Calculated properties

Within HSE06, V_Ge near the Al₂O₃/Ge(001) interface (3.3 Å into the Ge from interface 1, the upper (001) face of Ge against Al2O3, at a site bonded to 4 Ge, Fermi level at the VBM of Ge, against Ge) (remark: one site in one model; the defect moves or rebonds away from this site; its rebonding leaves an atom further out short of a bond; a charge may be bound only by the small cell; not checked against measurements) is found to have a ΔEf, charge state -1 of 2.21 eV.

One impact of a neutral 25 eV Ar atom on AlN(0001) with NH₂ on three in four of the top Al atoms and NH₃ on the rest (incident along the normal, aimed at a point 0.1 Å from the highest Al atom, on a line that passes 0.75 Å from H 0.6 Å above the top and 0.90 Å from H 0.5 Å above the top, slab at 0 K, depths below the host's highest atom, negative above it) was studied in r²SCAN molecular dynamics (remark: the total energy wasn't well conserved; one trajectory, not a mean), where its substrate kinetic energy Ek at 1.2 fs equals 0.00 eV, its substrate kinetic energy Ek at 7.1 fs equals 0.00 eV, its substrate kinetic energy Ek at 13 fs equals 0.16 eV, its substrate kinetic energy Ek at 20.3 fs equals 4.05 eV, its substrate kinetic energy Ek at 32.4 fs equals 13.60 eV and its substrate kinetic energy Ek at 56.9 fs equals 9.83 eV.

Within r²SCAN ΔSCF on r²SCAN+rVV10 geometries, a Cl atom (in Cl3Si; bonded to Si) of the adsorbed product of the step SiCl4 → SiCl3* + Cl* on clean Rh(111) (coverage 1.01 per nm²) (remark: not checked against measurements; the product may have lower forms) is found to have a Cl 2p3/2 BE shift (after adding the work function of the surface without adsorbates, reference: Cl attached to Si in SiCl₄ vapor) of -2.49 eV, a Cl 2p3/2 BE shift, initial-state part (adsorbate-free surface WF added, reference: Cl bonded to Si in gas-phase SiCl₄) of -0.29 eV and a Cl 2p3/2 BE shift due to final-state effects, referenced to Cl bound to Si in SiCl₄ vapor (WF of the adsorbate-free surface added to the BE) of -2.20 eV.

B-O bond cleavage in the borosilicate glass cluster model B(OH)F-OSi(OH)₃ by two HF molecules in aqueous solution (3 further explicit waters, etchant at 1 mol/L, its parts already together, associative path) was studied in ωB97M-V/SMD//B3LYP-D4 (remark: this method missed its lab check), where its Gibbs free energy of association of the separated reactants into the reactant complex at 25 °C equals 19.4 kJ/mol, its ΔG_TS1 referenced to the separate reactants (B–F bond making and H transfer, T = 25 °C) equals 38.8 kJ/mol, its G(adduct intermediate) − G(separated reactants) at 25 °C equals -9.7 kJ/mol and its ΔG(separated reactants → product complex) at 25 °C equals -31.5 kJ/mol.